Calculated properties

Co3CuIn2 (P3m1) / BEEF-vdW (remark: doubtful: it includes the strain energy of another functional's geometry) / E_f 0.43 eV per atom
CaCu4P2 (Cmmm) / PET-MAD-S 1.6 (machine-learned potential) / E_f -0.46 eV per atom
HfTi3C4 (Pmmm) / PET-MAD-S 1.6 (machine-learned potential) / E_f -0.15 eV per atom
PtPdAgIn (Pmmm) / r2SCAN / E_f -0.40 eV per atom
Ag2ZnSiS2Se2 (C2) / HSE06 (remark: doubtful: it includes the strain energy of another functional's geometry) / E_f -0.52 eV per atom
Ti4Ru5Al (P4/mmm) / r2SCAN / E_f -0.86 eV per atom
K2CaBr4 (I4/mmm) / HSE06 / E_f -2.04 eV per atom
CdPtF6 (P-31c) / HSE06 (remark: doubtful: it includes the strain energy of another functional's geometry) / E_f -1.82 eV per atom